formula, symmetry, system, theory, remark, result, measured
KAlBiH, P3m1, -, HSE06, -, cell volume per atom 26.7 Å³ per atom, -
CO2, Pbcn, at 6 GPa, HSE06+D3, doubtful, direction-averaged hole mass mh (harmonic mean) 2.079 m₀, -
ordered Hf₀.₇₅Zr₀.₂₅O₂, "P-4m2, #115", "-3% biaxial strain in the (001) plane, other dimensions held", GLLB-SC, -, electron effective mass m* 1.13 m₀, -
Sc₃RuCoGa₄, "P-6, #174", -2.4% biaxial strain in the (0001) plane, r2SCAN, -, cell volume per atom 16.0 Å³ per atom, -
In₃AlP₂As₂, "Cmm2, #35", -, LDA, doubtful: it includes the strain energy of another functional's geometry, formation energy -0.28 eV per atom, -
Pb₂GeBr₆, "R-3m, #166", -, rVV10, -, formation energy -1.06 eV per atom, -
infinite-layer YNiO₂, "P4/mmm, #123", -, mBEEF, -, density of states within about 0.2 eV of the Fermi energy 0.135 states/eV per atom; spin polarisation of the electronic states near the Fermi level 33.70 %, -
UCo2Ni2Sn, Imm2, -, r2SCAN, -, computed electronic band gap 0.00 eV, -
Ir₂Rh₄Al₃Ga₃, "Pmmm, #47", +1.6% uniaxial strain along [100], HSE06, "doubtful: the average over energy may be far from the value at the Fermi level itself, and can even change the other way", density of states within about 0.4 eV of the Fermi energy 0.237 states/eV per atom, -
SrHg4Ge3, P4/mmm, -, MACE-MPA-0 (machine-learned potential), -, bulk modulus B 39 GPa, -
B2 HfIr, "Pm-3m, #221", -, PET-OMat-S (machine-learned potential), -, formation energy -0.88 eV per atom, "HfIr (phase not stated): formation enthalpy = -196.1 kJ/mol, or -1.016 eV/atom (crystal structure not reported)"
CsAgPtF₆, "P312, #149", on the lattice of RbAgPtF6, DD-r²SCANH, -, computed lowest direct bandgap 6.376 eV, -
V3S, I-42m, -, r2SCAN, -, cell parameter a 9.396 Å; c-axis lattice parameter 4.526 Å; ρ_calc 6.147 g/cm³; mean nearest-neighbour distance 2.341 Å, "a = 9.47, c = 4.589 Å (α (high-temperature), tI32)"
Mn₃Ir, "I4/mmm, #139", -, PBEsol, doubtful, total magnetic moment per atom 0.32 Bohr magnetons per atom, -
Gd₂Ni₈SiGe, "Immm, #71", -, HSE06, -, total magnetic moment per atom 1.06 Bohr magnetons per atom, -
C₂H₈N₄O₃, "P2₁/c, #14", at 2 GPa, r²SCAN+D3(BJ), without LO-TO splitting, maximum zone-center phonon frequency (no LO-TO splitting) 3528 1/cm, -